| compound | symmetry | system | theory | remark | calculated E$_{gap}$ [eV] | measured |
|---|---|---|---|---|---|---|
| Rb2KCs3O6 | Imm2 | +2.4% biaxial strain in the (001) plane | HSE06 | - | 3.06 | - |
| Pb6SiGeO2 | P4/mmm | - | HSE06 | - | 0.00 | - |
| sodium pyrosilicate (Na$_{6}$Si$_{2}$O$_{7}$) | #13 | (001) biaxial strain, ε = -1% | HSE06 | - | 4.99 | - |
| Sn$_{3}$P$_{2}$Se$_{6}$ | #147 | lattice parameters set to Sn$_{3}$As$_{2}$Se$_{6}$ values | PBEsol | - | 0.00 | - |
| W$_{2}$Se$_{3}$Te | #187 | - | HSE06 | - | 1.22 | - |
| PtPd$_{2}$NiGe$_{4}$ | #6 | - | PBEsol | - | 0.00 | - |
| Mg$_{4}$Sc$_{5}$Ni | #123 | uniaxial strain ∥ [001]: +2%, transverse dimensions constant | HSE06 | - | 0.00 | - |
| TaMoReSe$_{6}$ | #8 | shear strain of +1.5% between the [001] and [010] directions | HSE06+D3(BJ) | - | 0.99 | - |
| Ag2GeSTe2 | Cmc21 | +1.6% uniaxial strain along [100], other dimensions held | HSE06 | - | 0.67 | - |
| BaCu2O2 | I41/amd | on the lattice of SrCu2O2 | HSE06 | doubtful: two programs disagree under PBEsol | 2.59 | - |
| MoSn$_{2}$S$_{2}$Se$_{4}$ | #156 | at 6 GPa | OFR2 | - | 0.00 | - |
| HfAuZn$_{4}$ | #191 | [0001] axis strained uniaxially by -0.8% | r2SCAN | - | 0.00 | - |
| Pb$_{3}$SeO$_{6}$ | #148 | lattice parameters set to Ba$_{3}$SeO$_{6}$ values | HSE06 | - | 2.42 | - |
| carbon monoxide (CO) | #62 | at 0.5 GPa | evGW0@PBEsol | - | 11.29 | - |
| Zr$_{4}$S$_{2}$Se$_{5}$Te | #156 | - | MS1 | - | 0.00 | - |
| cubic CsPbBr3 | Pm-3m | - | GW (G₀W₀@LDA) | - | 2.45 | - |
| RbMgP | P4/nmm | - | DD-r2SCANH | - | 2.81 | - |
| WSb$_{4}$ | #15 | - | HSE12s | - | 0.00 | - |
| CdCo$_{2}$AsP | #107 | - | HISS | - | 0.00 | - |
| PbSrInSbO$_{6}$ | #216 | lattice parameters set to PbSrBiSbO$_{6}$ values | HLE17 | - | 0.57 | - |
| Au$_{2}$InPd$_{7}$Sn$_{2}$ | #8 | lattice parameters set to Au$_{2}$AgPd$_{7}$Sn$_{2}$ values | HSE06 | - | 0.00 | - |
| FePt2 | I41/amd | spins alternating (110) planes | HSE06 | - | 0.00 | - |
| chalcopyrite zinc tin phosphide | - | biaxially strained by +3% in the (110) plane, cell otherwise fixed | HSE06 | - | 1.25 | unstrained ZnSnP2 (chalcopyrite, I-42d): band gap = 1.45 eV |
| C$_{8}$H$_{6}$Se$_{2}$ | #14 | at 4 GPa | B1WC | - | 3.06 | - |